Crystal  Space group  Theory  Result
cubic TiNbMoRu  F-43m, #216  DFT (LDA)  N(E) within ~0.2 eV of E$_F$ 0.748 states/eV per atom; mean Fermi velocity ⟨v$_F$⟩ 4.052 10⁵ m/s
hexagonal NbTaRuC  P-6m2, #187  DFT (r2SCAN)  computed band gap 0.00 eV